Simulation summary

Q: What does r2SCAN meta-GGA give for CsLiAu2Te2 (No. 66)?
A: The formation enthalpy is -0.72 eV/atom.

Task: estimate the r2SCAN meta-GGA result for Cs2CuO2 (No. 72).
Answer: formation enthalpy -1.00 eV/atom